DFT (LDA) run on a bilayer of PtSSe (S-Pt-Se from the bottom) on PtSSe (Se-Pt-S from the bottom) in AcB CaB stacking, sites lettered from the bottom, anions in capitals (remark: not checked against measurements) finished: van der Waals gap (distance between facing atomic planes) = 2.538 angstrom, out-of-plane potential difference (top minus bottom, in vacuum) = -128.3 mV, interlayer shear mode frequency in the rigid-layer approximation = 21.2 cm-1, LB mode frequency (rigid-layer approximation) = 34.0 cm-1, average electrostatic potential at the top-layer atoms relative to the bottom-layer atoms = -115.1 mV
optB86b-vdW run on Ga₂SSe bilayer of GaSe-type layers in AbbA BaaB stacking, the lower layer S-Ga-Ga-Se and the upper Se-Ga-Ga-S from the bottom, stacking written from the bottom layer up, anion sites capitalized (remark: not checked against measurements; sensitive to the choice of valence shells) finished: van der Waals gap (distance between facing atomic planes) = 3.264 angstrom
r²SCAN+rVV10 run on a bilayer of H-MoSeTe (Se-Mo-Te from the bottom) on H-MoSeTe (Te-Mo-Se from the bottom) in AbA BcB stacking, sites lettered from the bottom, anions in capitals (remark: not checked against measurements) finished: van der Waals gap (distance between facing atomic planes) = 3.162 angstrom, out-of-plane potential difference (top minus bottom, in vacuum) = -67.5 mV, interlayer shear mode frequency in the rigid-layer approximation = 16.1 cm-1, LB mode frequency (rigid-layer approximation) = 27.4 cm-1, energy difference between the two topmost valence bands at K = 69 meV, average electrostatic potential at the top-layer atoms relative to the bottom-layer atoms = -65.8 mV
rev-vdW-DF2 run on SnSSe (S-Sn-Se from the bottom) on PtSe₂ bilayer in AbC AbC stacking, stacking written from the bottom layer up, anion sites capitalized, lattice mismatch fully accommodated by strain (remark: not checked against measurements; sensitive to the choice of valence shells) finished: van der Waals gap (distance between facing atomic planes) = 2.686 angstrom
rev-vdW-DF2 run on a bilayer of ZrSSe (S-Zr-Se from the bottom) on HfSe2 in AbC AbC stacking, sites lettered from the bottom, anions in capitals, strained to a common lattice (remark: not checked against measurements; sensitive to the choice of valence shells) finished: van der Waals gap (distance between facing atomic planes) = 2.966 angstrom
DFT (LDA) run on two-layer stack of CdI₂-type ZnCl₂ atop HfS₂ in antiparallel AbC AcB order, stacking written from the bottom layer up, anion sites capitalized, lattice mismatch fully accommodated by strain (remark: not checked against measurements) finished: van der Waals gap (distance between facing atomic planes) = 2.907 angstrom, out-of-plane potential difference (top minus bottom, in vacuum) = 130.2 mV, interlayer shear mode frequency in the rigid-layer approximation = 17.8 cm-1, LB mode frequency (rigid-layer approximation) = 35.9 cm-1
optB86b-vdW run on AbC AcB-stacked PtSSe on PtS₂, with PtSSe ordered S-Pt-Se from the bottom, stacking written from the bottom layer up, anion sites capitalized, lattice mismatch fully accommodated by strain (remark: not checked against measurements; sensitive to the choice of valence shells) finished: van der Waals gap (distance between facing atomic planes) = 2.749 angstrom
r²SCAN+rVV10 run on antiparallel MgBr₂/HfSe₂ heterobilayer with AbC AcB stacking (MgBr₂ on top), stacking written from the bottom layer up, anion sites capitalized, lattice mismatch fully accommodated by strain (remark: not checked against measurements) finished: van der Waals gap (distance between facing atomic planes) = 3.254 angstrom, out-of-plane potential difference (top minus bottom, in vacuum) = 110.2 mV, interlayer shear mode frequency in the rigid-layer approximation = 13.9 cm-1, LB mode frequency (rigid-layer approximation) = 28.8 cm-1, interlayer electron transfer (bottom to top) = -2.53 ×10¹² cm⁻²
rev-vdW-DF2 run on bilayer of H-WSTe (Te-W-S from the bottom) on H-WSTe (S-W-Te from the bottom) in AbA BcB stacking, stacking written from the bottom layer up, anion sites capitalized (remark: not checked against measurements; sensitive to the choice of valence shells) finished: van der Waals gap (distance between facing atomic planes) = 3.607 angstrom
r²SCAN+rVV10 run on SWSe/SeWS bilayer of Janus WSSe in the AbA BcB configuration, P_⊥ = 2 GPa, sites bottom → top, anions uppercase (remark: not checked against measurements) finished: van der Waals gap (distance between facing atomic planes) = 3.109 angstrom, out-of-plane potential difference (top minus bottom, in vacuum) = -57.6 mV, interlayer shear mode frequency in the rigid-layer approximation = 19.0 cm-1, LB mode frequency (rigid-layer approximation) = 35.2 cm-1, energy difference between the two topmost valence bands at K = 74 meV, average electrostatic potential at the top-layer atoms relative to the bottom-layer atoms = -55.3 mV
optB86b-vdW run on SnSSe (S-Sn-Se from the bottom) on HfSe₂ bilayer in AbC AbC stacking, stacking written from the bottom layer up, anion sites capitalized, lattice mismatch fully accommodated by strain (remark: not checked against measurements; sensitive to the choice of valence shells) finished: van der Waals gap (distance between facing atomic planes) = 2.929 angstrom
rev-vdW-DF2 run on In₂SeTe bilayer of GaSe-type layers in AbbA BaaB stacking, the lower layer Te-In-In-Se and the upper Se-In-In-Te from the bottom, stacking written from the bottom layer up, anion sites capitalized (remark: not checked against measurements; sensitive to the choice of valence shells) finished: van der Waals gap (distance between facing atomic planes) = 3.031 angstrom
rev-vdW-DF2 run on a bilayer of MoSSe (Se-Mo-S from the bottom) on MoSSe (S-Mo-Se from the bottom) in AbA BcB stacking, under a vertical pressure of 2 GPa, sites lettered from the bottom, anions in capitals (remark: not checked against measurements; sensitive to the choice of valence shells) finished: van der Waals gap (distance between facing atomic planes) = 3.001 angstrom
optB86b-vdW run on antiparallel MgCl₂/PtS₂ heterobilayer with AbC AcB stacking (MgCl₂ on top), stacking written from the bottom layer up, anion sites capitalized, lattice mismatch fully accommodated by strain (remark: not checked against measurements) finished: van der Waals gap (distance between facing atomic planes) = 3.054 angstrom, out-of-plane potential difference (top minus bottom, in vacuum) = 209.1 mV, interlayer shear mode frequency in the rigid-layer approximation = 19.7 cm-1, LB mode frequency (rigid-layer approximation) = 36.0 cm-1
DFT (LDA) run on antiparallel MgCl₂/PtSe₂ heterobilayer with AbC AcB stacking (MgCl₂ on top), stacking written from the bottom layer up, anion sites capitalized, lattice mismatch fully accommodated by strain (remark: not checked against measurements) finished: van der Waals gap (distance between facing atomic planes) = 3.015 angstrom, out-of-plane potential difference (top minus bottom, in vacuum) = 237.7 mV, interlayer shear mode frequency in the rigid-layer approximation = 18.6 cm-1, LB mode frequency (rigid-layer approximation) = 32.9 cm-1
DFT (LDA) run on an antiparallel bilayer of MgCl2 in AbC AcB stacking, sites lettered from the bottom, anions in capitals (remark: not checked against measurements) finished: van der Waals gap (distance between facing atomic planes) = 2.973 angstrom, out-of-plane potential difference (top minus bottom, in vacuum) = -10.4 mV, interlayer shear mode frequency in the rigid-layer approximation = 20.3 cm-1, LB mode frequency (rigid-layer approximation) = 43.5 cm-1, average electrostatic potential at the top-layer atoms relative to the bottom-layer atoms = -10.3 mV
r²SCAN+rVV10 run on α-In₂Se₃-like In₂S₃ homobilayer in AbBcA BaCcB registry (bottom layer tetrahedral side down, top layer tetrahedral side up), +4% in-plane biaxial strain, sites labeled bottom to top, uppercase for anions and lowercase for cations (remark: not checked against measurements) finished: van der Waals gap (distance between facing atomic planes) = 2.886 angstrom, out-of-plane potential difference (top minus bottom, in vacuum) = -26.9 mV, interlayer shear mode frequency in the rigid-layer approximation = 17.5 cm-1, LB mode frequency (rigid-layer approximation) = 26.7 cm-1, average electrostatic potential at the top-layer atoms relative to the bottom-layer atoms = -25.7 mV, interlayer electron transfer (bottom to top) = -0.19 ×10¹² cm⁻²
rev-vdW-DF2 run on a bilayer of GaSe-type Ga2SSe (S-Ga-Ga-Se from the bottom) on H-MoTe2 in AbA BaaB stacking, sites lettered from the bottom, anions in capitals, strained to a common lattice (remark: not checked against measurements; sensitive to the choice of valence shells) finished: van der Waals gap (distance between facing atomic planes) = 3.311 angstrom
rev-vdW-DF2 run on parallel GaSe-type AlSe/SnS₂ heterobilayer (AlSe on top) in AbC/AbbA stacking, stacking written from the bottom layer up, anion sites capitalized, lattice mismatch fully accommodated by strain (remark: not checked against measurements; sensitive to the choice of valence shells) finished: van der Waals gap (distance between facing atomic planes) = 3.061 angstrom
optB86b-vdW run on vdW bilayer of GaSe with zero twist angle and AbbA BccB stacking, P_⊥ = 2 GPa, sites bottom → top, anions uppercase (remark: not checked against measurements; sensitive to the choice of valence shells) finished: van der Waals gap (distance between facing atomic planes) = 2.920 angstrom
DFT (LDA) run on antiparallel bilayer of GaSe-type AlSe in AbbA BaaB stacking, stacking written from the bottom layer up, anion sites capitalized (remark: not checked against measurements) finished: van der Waals gap (distance between facing atomic planes) = 3.202 angstrom, interlayer shear mode frequency in the rigid-layer approximation = 14.5 cm-1, LB mode frequency (rigid-layer approximation) = 29.8 cm-1
optB86b-vdW run on bilayer of GaSe-type GaInS2 (S-Ga-In-S from the bottom) on SnS2 in AbC AbbA stacking, stacking written from the bottom layer up, anion sites capitalized, lattice mismatch fully accommodated by strain (remark: not checked against measurements) finished: van der Waals gap (distance between facing atomic planes) = 2.975 angstrom, out-of-plane potential difference (top minus bottom, in vacuum) = -315.1 mV, interlayer shear mode frequency in the rigid-layer approximation = 18.6 cm-1, LB mode frequency (rigid-layer approximation) = 29.6 cm-1
optB86b-vdW run on vdW bilayer of GaS with zero twist angle and AbbA BccB stacking, -4% in-plane biaxial strain, sites labeled bottom to top, uppercase for anions and lowercase for cations (remark: not checked against measurements) finished: van der Waals gap (distance between facing atomic planes) = 3.176 angstrom, out-of-plane potential difference (top minus bottom, in vacuum) = -16.8 mV, interlayer shear mode frequency in the rigid-layer approximation = 14.9 cm-1, LB mode frequency (rigid-layer approximation) = 29.8 cm-1, average electrostatic potential at the top-layer atoms relative to the bottom-layer atoms = -16.4 mV
rev-vdW-DF2 run on monolayer MgCl₂ on monolayer HfS₂ (parallel, AbC AbC stacking), stacking written from the bottom layer up, anion sites capitalized, lattice mismatch fully accommodated by strain (remark: not checked against measurements) finished: van der Waals gap (distance between facing atomic planes) = 3.048 angstrom, out-of-plane potential difference (top minus bottom, in vacuum) = 101.3 mV, interlayer shear mode frequency in the rigid-layer approximation = 19.0 cm-1, LB mode frequency (rigid-layer approximation) = 38.8 cm-1